{"compound": "ε-Bi2O3", "space_group": "Pccn", "method": "r2SCAN+D3(BJ)", "average ε_∞": 5.132, "zero-frequency electronic refractive index (directional average)": 2.265, "experiment": "Bi2O3 (cubic): refractive index 2.42 (at 589 nm)"}
{"compound": "BaSrZrPdO6", "space_group": "F-43m", "method": "r2SCAN+D3(BJ)", "average ε_∞": 6.064, "zero-frequency electronic refractive index (directional average)": 2.462, "n_e − n_o": 0.000}
{"compound": "Cs2KLa3TeSe5", "space_group": "Cm", "method": "PBEsol", "average ε_∞": 5.597, "zero-frequency electronic refractive index (directional average)": 2.366}
{"compound": "orthorhombic Cs4Na2Li2Te3Se", "space_group": "Fmm2", "method": "PBEsol", "average ε_∞": 4.551, "zero-frequency electronic refractive index (directional average)": 2.133}
{"compound": "Ba4BiSb3O10", "space_group": "P1", "method": "r2SCAN", "average ε_∞": 4.564, "zero-frequency electronic refractive index (directional average)": 2.136}
{"compound": "monoclinic Rb2SnCl2I4", "space_group": "C2/m", "method": "r2SCAN", "remark": "doubtful", "average ε_∞": 3.543, "zero-frequency electronic refractive index (directional average)": 1.882}
{"compound": "rhombohedral Co4P4Se3S", "space_group": "R3", "method": "PBEsol", "remark": "doubtful", "average ε_∞": 23.06, "zero-frequency electronic refractive index (directional average)": 4.802}
{"compound": "orthorhombic Ga2AlAs3", "space_group": "C222_1", "method": "PBEsol", "remark": "doubtful", "average ε_∞": 12.16, "orientation-averaged phonon thermal conductivity at 300 K [W/m-K]": 26.94, "lattice thermal conductivity (κ_xx + κ_yy + κ_zz)/3 at 300 K with one isotope per element [W/m-K]": 27.23, "zero-frequency electronic refractive index (directional average)": 3.487}